formula	space group	system	functional	remark	isotropic ¹⁷⁷Hf hyperfine coupling a [MHz]	axial ¹⁷⁷Hf hyperfine coupling b (A∥ = a + 2b) [MHz]
ferroelectric orthorhombic HfO$_2$	-	vacancy-Zr pair (v$_\text{O}$–Zr$_\text{Hf}$), charge -1, spin 1/2, on the O site with 4 Hf at a mean 2.18 Å, about C1 symmetry, nucleus: Hf with 7 O at 2.04 to 2.22 Å, 3.93 Å from the atom with the most spin	r²SCAN on HSE06 geometries	hardly checked against measurements for such a metal; the electron may be partly the host's own; the orbital term is left out, and may be large; the isotropic part lacks core polarization	8.15	0.36
ordered Hf$_{0.5}$Zr$_{0.5}$O$_2$	Pc, No. 7	Zn substitutional on Hf, polar orthorhombic phase, Hf and Zr in alternate (001) planes, charge -1, spin 1/2, about C1 symmetry, nucleus: Hf with 7 O at 2.03 to 2.27 Å, 4.69 Å from the atom with the most spin	PBEsol on HSE06 geometries	this charge is never the stable one; the isotropic part lacks core polarization	2.41	1.27